hydroxylated m-HfO2(-111) with terminal and bridging OH coverages of 2.3 and 2.3 nm⁻², C atom (in C4H13HfN2; bonded to 3 H and N; one of 4 alike) of the adsorbed product of the step O-Hf(NMe2)3* → O-HfH(NMe2)2* + MeN=CH2 (earlier: Hf(NMe2)4 binds at O-H and loses NMe2 as HNMe2), 0.76 nm⁻² coverage; PBEsol ΔSCF on r2SCAN+rVV10 geometries (remark: not checked against measurements; the product may have lower forms); core-level C 1s binding-energy shift relative to C bonded to 3 H and N in gaseous Hf(NMe2)4, a mean over 8 such atoms -0.27 eV
hydroxylated (101) face of α-cristobalite SiO2 with 4.9 OH nm⁻² present as single silanols, band of the bend of OH bonded to Si (mixed with the Si-O stretch of OH bonded to Si; motion of the slab's own bonds; the higher in wavenumber of 2 such; 2 modes per cell) at the reacting site before the step O-SiMe3* + ZrCl4 → O-ZrCl3* + SiMe3Cl (earlier: SiMe3(NMe2) binds at O-H and loses NMe2 as HNMe2), cell area 1.6 nm²; r2SCAN+rVV10 (remark: not checked against measurements); IR intensity per cell from the dynamic dipole normal to the surface 0.5 km/mol
stepped Pt(100) surface with a single Sn adatom at a close-packed step; transition-state theory on PBEsol with r2SCAN+rVV10's prefactor (remark: the same calculation in r2SCAN+rVV10 missed its lab check on barriers); periphery-diffusion hopping rate per path along the foot of the step at 25 °C 21000 s⁻¹; periphery-diffusion hopping rate per path along the foot of the step at 100 °C 900000 s⁻¹; periphery-diffusion hopping rate per path along the foot of the step at 250 °C 6.6e+07 s⁻¹; periphery-diffusion hopping rate per path along the foot of the step at 400 °C 7.2e+08 s⁻¹
IrSi (space group Pnma, no. 62), MnP-type phase, lattice parameters b < a < c, shear deformation in the (100)[010] system with relaxation of the other stresses; r²SCAN; min. Ir-Si distance at max. stress (neighbors defined at zero strain) 2.37 Å; largest separation of initially neighbouring iridium and silicon atoms at the highest stress reached 2.92 Å; d_min(Si–Si) at peak stress (neighbor pairs of the unstrained lattice) 2.57 Å; max. Si-Si interatomic distance at max. stress (zero-strain neighbor list) 2.76 Å; d_min(Ir–Ir) at peak stress (neighbor pairs of the unstrained lattice) 2.87 Å; max. Ir-Ir interatomic distance at max. stress (zero-strain neighbor list) 2.87 Å
Th diffusion along the coincidence interface of Ir(111) with TiN(001), 16:11 coincidence cell, rotation angle 4.3°, TiN strained by 3.6% and 0.3%; RPBE (remark: the same calculation in r2SCAN missed its lab check; an idealized interface); E_a along [-101], with any defect formation energy included 3.11 eV; E_a along [1-21], with any defect formation energy included 3.11 eV; activation energy difference relative to bulk diffusion, along the easiest direction 0.24 eV; segregation-corrected activation energy difference, Q_gb + E_seg − Q_bulk (easiest direction) -1.55 eV
amorphous In-Ga-Zn-O (In:Ga:Zn = 4:1:1), O atom (of a hydroxyl; neighbours In at 2.20 Å (which has 6 O), In at 2.21 Å (6 O), In at 2.38 Å (5 O); H at 0.967 Å; 0.97 Å from the defect) at interstitial H (charge +1; as a hydroxyl; nearest metals In at 2.6 Å, In at 2.7 Å, In at 2.7 Å, In at 3.0 Å and In at 3.1 Å), broadened by 1 eV, energy scale aligned to the experimental peak of ZnO; r2SCAN with half a core hole (remark: such values missed their lab check; a learned potential made the glass); X-ray absorption onset E_onset at the O K edge (0.25 Mb criterion) 533.70 eV; normalized first moment of the O K-edge XAS spectrum over 528–548 eV 539.55 eV; oxygen K-edge absorption peak energy (1st of 2 peaks) 535.6 eV; O K-edge absorption peak energy (2nd of 2 peaks) 540.9 eV
In segregated to the coincidence interface between Cu(111) and C-terminated 3C-SiC(-1-1-1), solute coverage 1 atom per 0.72 nm², 13:9 coincidence cell, 13.9° rotation, SiC strained -1.4% and -1.4%; r²SCAN (remark: not checked against measurements; an idealized interface, with no sites tried inside the SiC); segregation energy at the preferred site with respect to the substitutional position in bulk Cu (negative = exothermic) -0.12 eV
bare α-Al2O3 surface with (0001) orientation, reaction BCl3 → BCl2* + Cl* (dissociative adsorption), 1.37 nm² surface cell; RPBE//r2SCAN+rVV10 (remark: not checked against measurements); pre-reaction adsorption energy, negative when bound -0.97 eV
CHCHCHCHCCH on the (111) surface of copper; r2SCAN+rVV10//rev-vdW-DF2 (remark: the same calculation in rev-vdW-DF2 missed its lab check); formation energy referenced to gas-phase CH4 and H2 8.86 eV
bare (111)-oriented aluminum surface, ordered monolayer of the thiol C7H8S (R-SH → RS* + ½ H2, R = benzyl), surface density 3.63 molecules per nm², 1 in each cell; rev-vdW-DF2 (remark: not checked against measurements; a thicker slab binds a little more weakly); monolayer formation energy per molecule from the uncoated substrate and the vapor (negative values favorable) -1.59 eV; reaction energy per unit area relative to the uncoated surface and gas-phase molecules (negative = favorable) -5.8 eV/nm²
clean (110) surface of GaAs, reaction Sb(CH3)3(g) → Sb(CH3)2* + CH3* (dissociative adsorption; Sb(CH3)2 goes to the As atom and CH3 to the Ga atom) at two bonded surface atoms (bare Ga and bare As), 1.35 nm² surface cell; r2SCAN+rVV10 (remark: not checked against measurements); pre-reaction adsorption energy, negative when bound -1.14 eV; reaction energy with the separated reactants as the zero of energy, to the product -1.36 eV
HO2⁻ attack on the Ti-N bond of Ti(OH)3-NH2 in water, with the O-O bond of HO2⁻ kept intact (cluster model of an oxidised Ti nitride surface), 3 additional explicit waters, etchant concentration 1 mol L⁻¹, via initial coordination of the entering ligand to the metal, not the lowest route located; r2SCAN-D4/SMD//B3LYP-D4 (remark: this method missed its lab check; the metal has fewer neighbors than in many solids, so may react far more easily than its film; the metal may hold too few waters; ωB97M-V's barriers on metals are below measured ones); Gibbs free energy barrier at 25 °C (largest rise from the reactants or any preceding minimum) 20.5 kJ mol⁻¹